a-InGaZnO<sub>4</sub> model prepared by cooling at 270 K/ps, 11 O atoms (those within 4 Å of the defect) at interstitial H (charge -1; as H on metal; nearest metals In at 1.7 Å, Zn at 3.0 Å, Ga at 3.2 Å, Zn at 3.4 Å and Zn at 3.5 Å) by r2SCAN (remark: not checked against measurements; a learned potential made the glass; usually not the lowest form at this charge; without the cell's charged background, about 0.2 eV higher per unit of positive charge) → mean initial-state O 1s binding-energy shift (relative to the same atoms without the defect) -0.20 eV